{"compound": "HfO2 with the monoclinic P21/c structure, Ca acceptors on 9.38% of the cation sublattice, O-site vacancies (4.69%) providing charge compensation", "system": "0 GPa, Hf29Ca3O61 quasirandom supercell, single configuration", "method": "r²SCAN+rVV10", "mean Bader charge of Ca [e]": 1.59, "mean Bader charge of Hf [e]": 2.71, "mean Bader charge of O [e]": -1.37}
{"compound": "antipolar orthorhombic (Pbca) Hf0.5Zr0.5O2 with Ca on 3.12% of the cation sites and compensating vacancies on 1.56% of the O sites", "system": "clamped to the polar phase's (111) plane at +1% biaxial strain, in its own lowest orientation, one quasi-random Zr16Hf15CaO63 cell", "method": "r²SCAN+rVV10", "mean Bader charge of Ca [e]": 1.59, "mean Bader charge of Hf [e]": 2.73, "mean Bader charge of Zr [e]": 2.69, "mean Bader charge of O [e]": -1.36}
{"compound": "polar Pca2₁ ZrO2 containing Ca on 3.12% of cation sites together with compensating O-site vacancies on 1.56% of O sites", "system": "epitaxially strained to the (111) plane of the polar phase at +1% biaxial strain, in its own lowest-energy orientation, single Zr31CaO63 SQS", "method": "r²SCAN+rVV10", "mean Bader charge of Ca [e]": 1.58, "mean Bader charge of Zr [e]": 2.69, "mean Bader charge of O [e]": -1.35}
{"compound": "ZrO2 with the monoclinic P21/c structure, Ca acceptors on 6.25% of the cation sublattice, O-site vacancies (3.12%) providing charge compensation", "system": "0 GPa, Zr30Ca2O62 quasirandom supercell, single configuration", "method": "r²SCAN+rVV10", "mean Bader charge of Ca [e]": 1.57, "mean Bader charge of Zr [e]": 2.68, "mean Bader charge of O [e]": -1.35}
{"compound": "tetragonal (P42/nmc) ZrO2 with Ca on 6.25% of the cation sites and compensating vacancies on 3.12% of the O sites", "system": "clamped to the polar phase's (111) plane at -2% biaxial strain, in its own lowest orientation, one quasi-random Zr30Ca2O62 cell", "method": "r²SCAN+rVV10", "remark": "the tetragonal cell is distorted, and is tetragonal only on average", "mean Bader charge of Ca [e]": 1.59, "mean Bader charge of Zr [e]": 2.69, "mean Bader charge of O [e]": -1.35}
{"compound": "antipolar Pbca phase of Hf0.5Zr0.5O2 with Ca substituted on 9.38% of the cation sites and 4.69% of the O sites vacant for charge compensation", "system": "0 GPa, Zr15Hf14Ca3O61 quasirandom supercell, single configuration", "method": "r²SCAN+rVV10", "mean Bader charge of Ca [e]": 1.59, "mean Bader charge of Hf [e]": 2.72, "mean Bader charge of Zr [e]": 2.68, "mean Bader charge of O [e]": -1.36}
{"compound": "HfO2 with the monoclinic P21/c structure, Ca acceptors on 3.12% of the cation sublattice, O-site vacancies (1.56%) providing charge compensation", "system": "epitaxially strained to the (111) plane of the polar phase at 0% biaxial strain, in its own lowest-energy orientation, single Hf31CaO63 SQS", "method": "r²SCAN+rVV10", "remark": "the monoclinic phase is strongly distorted", "mean Bader charge of Ca [e]": 1.58, "mean Bader charge of Hf [e]": 2.73, "mean Bader charge of O [e]": -1.37}